DFT results

Formula; Symmetry; System; Functional; Remark; Result
NH* decomposition into H* and N* on the Al-terminated (110) surface of D0₂₃-structured ZrAl3; -; -; harmonic transition-state theory on rev-vdW-DF2; this method missed its lab check on barriers; "log10 of the forward rate constant in s⁻¹ (200 °C) -0.1; log10 of the forward rate constant in s⁻¹ (300 °C) 2.3; log10 of the forward rate constant in s⁻¹ (400 °C) 3.9; log10 of the backward rate constant in s⁻¹ (300 °C, per site at unit coverages) 2.8"
amorphous In-Zn-O with In:Zn = 5:1; -; "O atom (bonded to 2 In and 2 Zn; 2.73 Å from the defect) at an O vacancy (charge +2; the missing O was bonded to 4 In; nearest metals In at 2.3 Å, In at 2.7 Å, In at 2.7 Å, In at 2.9 Å and In at 3.5 Å)"; r²SCAN; "such values missed their lab check; a learned potential made the glass; includes a lasting rearrangement of the glass"; "quadrupole coupling C_Q of ¹⁷O -1.05 MHz; field-gradient asymmetry η 0.39"
the gas-phase protolysis Ni(CH2CHCH2)Cp + CH3C(O)OH → Ni(CH2CHCH2)(CH3C(O)O) + CpH; -; -; transition-state theory with Eckart tunneling on ωB97M-V//ωB97X-D3(BJ); "this method missed its lab check on rates; part of the path wasn't followed, so the barrier may be higher"; "log10 of the reaction probability per collision (100 °C, high-pressure limit) -14.2; log10 of the reaction probability per collision (200 °C, high-pressure limit) -12.5; log10 of the reaction probability per collision (300 °C, high-pressure limit) -11.4; log10 of the reaction probability per collision (400 °C, high-pressure limit) -10.6"
HfSiO4; I41/amd; N on O's site next to P on Si's site, charge +1, Cs symmetry, local vibrational mode: the only one; PBEsol at r²SCAN's lattice; "its lab check passed, but had no case like this; may lie within the host's longitudinal optical band"; harmonic wavenumber 1100 cm-1
hydroxylated α-cristobalite SiO2(101) (single silanols, 4.9 OH/nm²); -; "band of the Si-O stretch of OH bonded to Si (mixed with the bend of OH bonded to Si; motion of the slab's own bonds; 9 modes per cell) at the reacting site before the step O-SiMe3* + AlCl3 → O-AlCl2* + SiMe3Cl (earlier: SiMe3(NMe2) binds at O-H and loses NMe2 as HNMe2), 1.6 nm² surface cell"; rev-vdW-DF2; such values missed their lab check in r2SCAN+rVV10; harmonic wavenumber (intensity-weighted mean) 898 cm-1
wurtzite GaN; P63mc; Fe on Ga's site next to Sc on Ga's site, charge +1, spin 2, about C1 symmetry, nucleus: Ga with 4 N at 1.92 to 1.98 Å, 3.23 Å from the atom with the most spin; r²SCAN on HSE06 geometries; "the isotropic part lacks core polarization; in a test radical the isotropic part was over 25% off the all-electron value"; "isotropic ⁶⁹Ga hyperfine coupling a 16.2 MHz; axial ⁶⁹Ga hyperfine coupling b (A∥ = a + 2b) 2.01 MHz"
beta-N4Si3; No. 176; germanium substitutional on silicon paired with a magnesium substitutional on silicon, charge -1, Cs symmetry, local vibrational mode: the highest of 2, mostly of atoms other than the defect's Mg; RPBE at r²SCAN's lattice; -; harmonic wavenumber 1204 cm-1
interstitial H in amorphous In-Ga-Sn-Zn oxide (In:Ga:Sn:Zn = 2:1:1:2); -; 145-atom sample no. 6; r²SCAN + transition-state theory; "a learned potential made the glass; the activation energy is too high, to judge by measurements on In-Ga-Zn oxides"; "log10 of the defect's diffusivity in cm²/s (charge +1, at 100 °C) -20.7; log10 of the defect's diffusivity in cm²/s (charge +1, at 200 °C) -16.5; log10 of the defect's diffusivity in cm²/s (charge +1, at 300 °C) -13.7; log10 of the defect's diffusivity in cm²/s (charge +1, at 400 °C) -11.7"
monoclinic HfO2; -; fluorine substitutional on oxygen paired with a strontium substitutional on hafnium, charge -1, on the O site with 3 Hf at 2.04 to 2.14 Å, atom: F with 2 Hf at 2.07 to 2.20 Å, 1 Sr at 2.30 Å and 3 O at 2.43 to 2.67 Å, part of the defect; r²SCAN; -; Bader charge of F (ground state) -0.79 e
single Ga interstitial in low-density amorphous SiO2; -; midgap Fermi level; DD-PBE0 on r²SCAN geometries; "not checked against measurements; the glass is a bond-switching model"; most stable charge state 1 e
β-Ga2O3; C2/m; Hf on Ga's site next to Mg on Ga's site, charge +1, spin 1/2, on the Ga site with 6 O at a mean 2.00 Å and the Ga site with 6 O at a mean 2.00 Å, about C1 symmetry, nucleus: O with 2 Ga at 1.92 to 2.09 Å and 1 Mg at 2.12 Å, with the most spin; PBEsol on HSE06 geometries; -; "isotropic ¹⁷O hyperfine coupling a -21.8 MHz; axial ¹⁷O hyperfine coupling b (A∥ = a + 2b) -76.8 MHz; quadrupole coupling eQVzz/h of ¹⁷O -6.35 MHz; net spin on the atom (in its Voronoi cell) 0.527 electrons"
Mo3Si; Pm-3n; free-standing 0.43 nm diameter [110] nanowire, 7 atoms per repeat, as Mo5Si2; PBEsol on rescaled r²SCAN geometries; functionals differ widely on its moments; density of states at the Fermi level (broadened, with the Fermi level inside its gap) 0.0001 states/(eV atom)
an NbOI2-type monolayer of TaOClBr (Cl and Br on alternate bridges, with the metals paired across Cl); -; in a form with no polar shift, on the polar form's lattice; LDA; "not checked against measurements; it has no polar well"; energy relative to the polar form 0.0 meV per 8-atom cell
amorphous In-Ga-Zn-O (In:Ga:Zn = 2:1:2); -; "O atom (bonded to 1 In and 3 Zn; 3.57 Å from the defect) at interstitial H (charge -1; as H on metal; nearest metals Zn at 1.6 Å, Ga at 2.9 Å, In at 3.0 Å, Zn at 3.0 Å and In at 3.5 Å)"; HSE06 on r²SCAN geometries; "such values missed their lab check; a learned potential made the glass; usually not the lowest form at this charge"; quadrupole coupling C_Q of ¹⁷O 3.32 MHz
amorphous In-Ga-Zn-O (In:Ga:Zn = 2:1:1); -; "In atom (with a share of the trapped electrons; neighbours O at 2.13, 2.18, 2.23 and 2.28 Å; H at 2.10 Å; nearest metal In at 3.02 Å; 1.98 Å from the defect) at an O vacancy holding one H (charge -1; as H on metal; the missing O was bonded to 2 In and 1 Ga; nearest metals In at 2.0 Å, In at 2.1 Å, Ga at 2.1 Å, Zn at 2.7 Å and Zn at 3.2 Å)"; r²SCAN; "not checked against measurements; a learned potential made the glass; it may ionize in a larger cell; metals trap two of the electrons, and in HSE06 such forms are almost never as stable as charge +1; without the cell's charged background, about 0.2 eV higher per unit of positive charge; with the core hole its sign may differ"; "initial-state In 1s binding-energy shift (relative to its element's mean in the defect-free film) 0.43 eV; initial-state In 1s binding-energy shift (relative to the same atom without the defect) 0.15 eV"
amorphous In-Zn-O with In:Zn = 1:1; -; "Zn atom (bonded to 4 O; 3.97 Å from the defect) at an O vacancy (charge +2; the missing O was bonded to 1 In and 2 Zn; nearest metals Zn at 2.0 Å, In at 2.1 Å, Zn at 2.4 Å, Zn at 3.4 Å and Zn at 3.4 Å)"; HSE06 on r²SCAN geometries; "such values missed their lab check; a learned potential made the glass; includes a lasting rearrangement of the glass"; quadrupole coupling C_Q of ⁶⁷Zn 18.4 MHz